CCSD(T)//ωB97X-D3(BJ) run on gaseous CH2ClBr, name: bromochloromethane finished: vertical ionization energy = 10.82 eV, adiabatic ionization energy = 10.55 eV
r2SCAN-D4//ωB97X-D3(BJ) run on gaseous BCpCl2, name: dichloro(cyclopentadienyl)borane (remark: not checked against measurements) finished: vertical ionization energy = 8.51 eV, adiabatic ionization energy = 8.20 eV, adiabatic electron affinity = 1.03 eV, anion vertical detachment energy = 1.61 eV
B2GP-PLYP-D3(BJ)//ωB97X-D3(BJ) run on gaseous CMe2, name: dimethylcarbon (remark: not checked against measurements; a ground state's spin is unsure) finished: vertical ionization energy = 8.21 eV, adiabatic ionization energy = 7.43 eV
r2SCAN-D4//ωB97X-D3(BJ) run on gaseous Al(nPr)Cl2, name: dichloro(propyl)aluminium (remark: this method's mean absolute error is over its lab check's limit) finished: vertical ionization energy = 9.90 eV
B2GP-PLYP-D3(BJ)//ωB97X-D3(BJ) run on gaseous Rh(MeCp)(C2H4)2, name: bis(ethylene)(methylcyclopentadienyl)rhodium (remark: not checked against measurements) finished: vertical ionization energy = 7.28 eV, adiabatic ionization energy = 6.89 eV
r2SCAN-D4//ωB97X-D3(BJ) run on gaseous V(O)H, name: hydridooxovanadium (remark: not checked against measurements) finished: vertical ionization energy = 8.45 eV, adiabatic ionization energy = 8.09 eV, vertical electron affinity = 1.24 eV, adiabatic electron affinity = 1.35 eV, anion vertical detachment energy = 1.44 eV
B2GP-PLYP-D3(BJ)//ωB97X-D3(BJ) run on gaseous As(OMe)2, name: dimethoxoarsenic (remark: not checked against measurements) finished: vertical ionization energy = 7.77 eV, adiabatic ionization energy = 6.86 eV, vertical electron affinity = 0.58 eV, adiabatic electron affinity = 0.87 eV, anion vertical detachment energy = 1.04 eV
B2GP-PLYP-D3(BJ)//ωB97X-D3(BJ) run on gaseous Si(OH)2, name: dihydroxosilicon (remark: not checked against measurements) finished: vertical ionization energy = 9.63 eV, adiabatic ionization energy = 8.99 eV
CCSD(T)//ωB97X-D3(BJ) run on gaseous WBr4, name: tungsten tetrabromide (remark: not checked against measurements) finished: vertical ionization energy = 7.91 eV, adiabatic ionization energy = 7.82 eV, vertical electron affinity = 1.79 eV, adiabatic electron affinity = 2.39 eV, anion vertical detachment energy = 2.83 eV
r2SCAN-D4//ωB97X-D3(BJ) run on gaseous SnH3(SMe), name: trihydrido(methanethiolato)tin (remark: not checked against measurements) finished: vertical ionization energy = 8.72 eV, adiabatic ionization energy = 8.43 eV, adiabatic electron affinity = 0.36 eV, anion vertical detachment energy = 1.59 eV
CCSD(T)//ωB97X-D3(BJ) run on gaseous BF3(OH2), name: aquatrifluoroboron (remark: not checked against measurements) finished: vertical ionization energy = 14.61 eV, adiabatic ionization energy (the cation is in loosely held pieces) = 12.18 eV, adiabatic electron affinity (the anion is in loosely held pieces) = 0.11 eV
CCSD(T)//ωB97X-D3(BJ) run on gaseous 1-C6H12, name: 1-hexene finished: vertical ionization energy = 9.78 eV, adiabatic ionization energy = 9.35 eV
r2SCAN-D4//ωB97X-D3(BJ) run on gaseous Zr(NEt2)4, name: tetrakis(diethylamido)zirconium (remark: not checked against measurements) finished: vertical ionization energy = 6.38 eV, adiabatic ionization energy = 6.30 eV
r2SCAN-D4//ωB97X-D3(BJ) run on gaseous CHBr3, name: tribromomethane (remark: this method's mean absolute error is over its lab check's limit) finished: vertical ionization energy = 9.84 eV
B2GP-PLYP-D3(BJ)//ωB97X-D3(BJ) run on gaseous AuBr2, name: gold dibromide (remark: not checked against measurements) finished: vertical ionization energy = 10.03 eV, vertical electron affinity = 4.19 eV, adiabatic electron affinity = 4.27 eV, anion vertical detachment energy = 4.40 eV
ωB97M-V//ωB97X-D3(BJ) run on gaseous Mo(C6H6)(CO)2, name: (benzene)dicarbonylmolybdenum (remark: not checked against measurements) finished: vertical ionization energy = 6.92 eV, adiabatic ionization energy = 6.62 eV, vertical electron affinity = 0.82 eV, adiabatic electron affinity = 1.04 eV, anion vertical detachment energy = 1.27 eV
B2GP-PLYP-D3(BJ)//ωB97X-D3(BJ) run on gaseous ClO2F, name: fluorodioxochlorine (remark: not checked against measurements) finished: vertical ionization energy = 13.01 eV, adiabatic ionization energy (the cation is in loosely held pieces) = 12.31 eV, vertical electron affinity = 0.16 eV, adiabatic electron affinity (the anion is much stretched) = 2.41 eV, anion vertical detachment energy (the anion is much stretched) = 4.22 eV
r2SCAN-D4//ωB97X-D3(BJ) run on gaseous Al(iPr)Cl, name: chloro(isopropyl)aluminium (remark: not checked against measurements) finished: vertical ionization energy = 7.53 eV, vertical electron affinity = 1.00 eV, adiabatic electron affinity = 1.37 eV, anion vertical detachment energy = 1.66 eV
r2SCAN-D4//ωB97X-D3(BJ) run on gaseous Al2Cl6, name: aluminium trichloride dimer (remark: this method's mean absolute error is over its lab check's limit) finished: vertical ionization energy = 10.58 eV
B2GP-PLYP-D3(BJ)//ωB97X-D3(BJ) run on gaseous CdCl2, name: cadmium dichloride finished: vertical ionization energy = 11.25 eV
ωB97M-V//ωB97X-D3(BJ) run on gaseous Si(nPr), name: propylsilicon (remark: not checked against measurements) finished: vertical ionization energy = 6.75 eV, adiabatic ionization energy = 6.44 eV, vertical electron affinity = 0.67 eV, anion vertical detachment energy = 0.82 eV
PBE0-D3(BJ)//ωB97X-D3(BJ) run on gaseous InH2(OEt), name: ethoxodihydridoindium (remark: not checked against measurements) finished: vertical ionization energy = 9.31 eV, adiabatic ionization energy = 8.46 eV, vertical electron affinity = 0.19 eV, adiabatic electron affinity = 0.74 eV, anion vertical detachment energy = 1.54 eV
PBE0-D3(BJ)//ωB97X-D3(BJ) run on gaseous Mo(dmae), name: (2-dimethylaminoethoxo)molybdenum (remark: not checked against measurements) finished: vertical ionization energy = 5.70 eV, adiabatic ionization energy = 5.32 eV, vertical electron affinity = 0.13 eV
ωB97M-V//ωB97X-D3(BJ) run on gaseous PCl2(OiPr), name: dichloro(isopropoxy)phosphine (remark: not checked against measurements) finished: vertical ionization energy = 10.02 eV, adiabatic ionization energy = 9.12 eV, adiabatic electron affinity = 0.77 eV, anion vertical detachment energy = 3.19 eV